Simulation summary

bixbyite In2O3 (Ia-3), C on O's site next to W on In's site, charge +3, C1 symmetry, local vibrational mode: the 2nd highest of 2 found about its light atoms
functional: HSE06 at r2SCAN's lattice
remark: its lab check passed, but had no case like this
harmonic vibrational frequency: 781 cm-1

4H-silicon carbide, N-H pair (N(i)–H(i)), 4H polytype, charge +1, Cs symmetry, local vibrational mode: the highest of 5, mainly a stretch of C-H
functional: RPBE at r2SCAN's lattice
harmonic vibrational frequency: 2893 cm-1

Si(110)–H surface, band of the bend of GeH bonded to three Si (2 modes per cell) at the reacting site before the step H* + H* → H2(g) (at two bonded surface atoms (Si-H and Ge-H)), cell covering 1.3 square nanometres
functional: rev-vdW-DF2
harmonic vibrational frequency (intensity-weighted average): 561 cm-1

alpha-cristobalite SiO2 (101) surface carrying 4.9 × 10¹⁴ single silanols/cm², gain peak (mostly the scissor of CH2 bonded to two C) in the infrared difference spectrum (after less before, reacting groups only, field normal to the surface, 20 cm-1 line width) of the step O-H* + Ru(EtCp)(dmpd) → O-Ru(EtCp)* + Hdmpd (dmpd = 2,4-dimethylpentadienyl), cell covering 1.6 square nanometres
functional: r2SCAN+rVV10
remark: such values missed their lab check in r2SCAN+rVV10; the product may have lower forms
harmonic frequency: 1458 cm-1

β-Si3N4(0001) with 6.0 NH2 and 6.0 NH per nm², band of the Si-N stretch of NH2 bonded to Si (mixed with the motion of the slab's own bonds; 3 modes per cell) at the reacting site before the step N-H* + Hf(OMe)4 → N-Hf(OMe)3* + MeOH, 1.5 nm² cell
functional: GGA-PBEsol
remark: such values missed their lab check in r2SCAN+rVV10
harmonic vibrational frequency (intensity-weighted average): 821 cm-1

baddeleyite-type hafnium oxide, N-N pair (N(O)–N(O)), charge +3, at a 3-fold site of O, C1 symmetry, local vibrational mode: the only one, mainly a stretch of N-N
functional: r2SCAN meta-GGA
remark: its lab check passed, but had no case like this
harmonic vibrational frequency: 1879 cm-1
harmonic vibrational wavenumber after double ¹⁴N → ¹⁵N substitution of the defect's two N atoms: 1816 cm-1

alpha-alumina, O-C pair (O(i)–C(Al)), charge +1, C1 symmetry, local vibrational mode: the 2nd highest of 4, shared by the defect's C and O
functional: PBEsol at r2SCAN's lattice
remark: its lab check passed, but had no case like this
harmonic vibrational frequency: 1053 cm-1

dimerized 2×1 (100) surface of Si0.5Ge0.5 with one hydrogen atom chemisorbed on each dimer atom, band of the skeletal bend at Mo bonded to Cl, two O and Si (mixed with the Mo-Cl stretch of Cl bonded to Mo; one mode per cell) at the reacting site after the step Si-H* + MoO2Cl2 → Si-MoO2Cl* + HCl, cell covering 1.2 square nanometres
functional: rev-vdW-DF2
remark: one random arrangement of the alloy; the product may have lower forms
harmonic frequency: 309 cm-1

gallium nitride, H-P pair (H(i)–P(N)), charge +1, Cs symmetry, local vibrational mode: the highest of 6 found about its light atoms, mainly a stretch of N-H
functional: r2SCAN meta-GGA
remark: the structure may be metastable in r2SCAN
harmonic vibrational frequency: 3300 cm-1
harmonic frequency with the defect's H replaced by D: 2406 cm-1
harmonic LVM frequency for ¹⁵N instead of ¹⁴N at one nitrogen located 1.02 Å from the defect hydrogen: 3293 cm-1

H/Ge(110) (H-capped everywhere but the reacting site), band of the Ge-Si stretch of SiH2 bonded to C and Ge (one mode per cell) at the reacting site after the step SiH3CH3(g) → SiH2CH3* + H* (at two bonded surface atoms (bare Ge and bare Ge)), cell covering 1.4 square nanometres
functional: r2SCAN+rVV10
remark: the product may have lower forms
harmonic frequency: 338 cm-1
harmonic freq. (deuterated, H → D): 324 cm-1

gaseous OsBr2⁻, quartet, anion of: osmium dibromide
functional: ωB97X-D3(BJ)
harmonic normal-mode frequency no. 1 of 4 counted from the lowest: 61 cm-1
harmonic normal-mode frequency no. 2 of 4 counted from the lowest: 61 cm-1
harmonic normal-mode frequency no. 3 of 4 counted from the lowest: 213 cm-1
harmonic normal-mode frequency no. 4 of 4 counted from the lowest: 254 cm-1